Computed values

CsK2Bi [Fm-3m] by hybrid DFT (HSE06) -> computed bandgap energy 0.93 eV
NaBeSb [P4/nmm, no. 129], on the lattice of NaBeAs by r2SCANh -> computed bandgap energy 1.09 eV
PtNiCuRu [Pmmm, no. 47] by WC -> computed bandgap energy 0.00 eV
Ba4Se3Te [Pmmm] by DFT (LDA) -> computed bandgap energy 1.62 eV
ordered KTa0.75Nb0.25O3 [Im-3m, no. 229] by HISS -> computed bandgap energy 4.06 eV
ordered Sc0.75In0.25N [Cmmm, no. 65], +3% biaxial strain in the (001) plane by hybrid DFT (HSE06) -> computed bandgap energy 1.73 eV
TiW3S6Te2 [P3m1, no. 156] by DFT (LDA) -> computed bandgap energy 0.00 eV
B2S2Te9 [C2, no. 5] by HISS -> computed bandgap energy 0.00 eV
Co2NiAl3 [C2/m], -1.5% biaxial strain in the (001) plane by r2SCAN+rVV10 -> computed bandgap energy 0.00 eV
Pb5SnTe6 [C2/m] by DFT (PBEsol) -> computed bandgap energy 0.39 eV
Li4BaBi2 [R-3m, no. 166] by r2SCANh -> computed bandgap energy 1.13 eV
MgCO3 [P321, no. 150], -1% uniaxial strain along [0001] by evGW0@r2SCAN -> computed bandgap energy 8.97 eV
ZrAuAl2 [P4/mmm, no. 123], on the lattice of ZrAuGa2 by hybrid DFT (HSE06) -> computed bandgap energy 0.00 eV
Ba3GaN3 [P6_3/m, no. 176] by DFT (PBEsol) -> computed bandgap energy 0.37 eV
HfZnAl2 [P4/mmm] by DFT (PBEsol) -> computed bandgap energy 0.00 eV
Cs2PdS2 [Immm, no. 71] by WC+SOC -> computed bandgap energy 0.99 eV
LaNi2PN [Cmcm] by HISS+SOC -> computed bandgap energy 0.00 eV
ordered In0.25Ga0.5Al0.25As [Cm, no. 8] by DD-r2SCANH -> computed bandgap energy 1.41 eV
TlGaSSe [C2/m], +1.5% uniaxial strain along [100] by r2SCAN+rVV10 -> computed bandgap energy 0.61 eV
RhPdCuAl [F-43m, no. 216], at 6 GPa by SOGGA -> computed bandgap energy 0.00 eV
3C-SiC, -0.5% biaxial strain in the (111) plane by DFT (r2SCAN) -> computed bandgap energy 1.70 eV; vs experiment: unstrained SiC (3C, F-43m): band gap = 2.3 eV (indirect)
TiRu2RhAl2 [P4mm, no. 99] by hybrid DFT (HSE06) -> computed bandgap energy 0.00 eV
CrCo2In Heusler alloy by PBEsol+DMFT -> computed bandgap energy 0.00 eV
Al6N2PAs3 [P3m1] by hybrid DFT (HSE06) -> computed bandgap energy 0.00 eV
NiAuIn4 [P4/mmm, no. 123] by LAK -> computed bandgap energy 0.00 eV
Ba2BeN2 [I4/mmm, no. 139] by DD-RSH-CAM -> computed bandgap energy 2.14 eV
BaScAs [P4/nmm, no. 129] by DFT (r2SCAN) -> computed bandgap energy 0.00 eV
Ca2Os2Ge2C [C2/m, no. 12], +1.2% shear strain between [010] and [001] by DFT (r2SCAN) -> computed bandgap energy 0.00 eV
CaZnGeH [P4/nmm, no. 129], on the lattice of CaNiGeH by rev-vdW-DF2 -> computed bandgap energy 0.00 eV
YZr2Al [P4/mmm, no. 123], on the lattice of ScZr2Al by DFT (LDA) -> computed bandgap energy 0.00 eV
GaAlAsSb [P3m1], at 8 GPa by DFT (LDA) -> computed bandgap energy 0.46 eV
Ba10LaMg [I4/mmm, no. 139] by DFT (r2SCAN) -> computed bandgap energy 0.00 eV